Simulation summary

compound  space group  theory  result
YO(NO₃) (yttrium oxynitrate)  Pcca, #54  r²SCAN+rVV10  principal EFG component Vzz at the Y site 6.50 ×10²¹ V/m²; quadrupole asymmetry parameter for yttrium 0.71; principal EFG component Vzz at the N site 1.11 ×10²¹ V/m²; quadrupole asymmetry parameter for nitrogen 0.32; unsigned quadrupole coupling constant (QCC) of N 0.549 MHz; frequency of the uppermost N NQR line 0.456 MHz
MgIn₂Se₂S₂  R3̄m, #166  r²SCAN+rVV10  principal EFG component Vzz at the Mg site 0.41 ×10²¹ V/m²; quadrupole asymmetry parameter for magnesium 0.00; unsigned quadrupole coupling constant (QCC) of Mg 1.98 MHz; frequency of the uppermost Mg NQR line 0.593 MHz; principal EFG component Vzz at the In site -12.3 ×10²¹ V/m²; quadrupole asymmetry parameter for indium 0.00
Tl₃InO₆  R3̄, #148  r2SCAN  principal EFG component Vzz at the Tl site -12.3 ×10²¹ V/m²; quadrupole asymmetry parameter for thallium 0.75
RhCuAl2  P4/mmm  r2SCAN  principal EFG component Vzz at the Rh site -1.70 ×10²¹ V/m²; quadrupole asymmetry parameter for rhodium 0.00; principal EFG component Vzz at the Cu site 0.43 ×10²¹ V/m²; quadrupole asymmetry parameter for copper 0.00; unsigned quadrupole coupling constant (QCC) of Cu 2.29 MHz; frequency of the uppermost Cu NQR line 1.15 MHz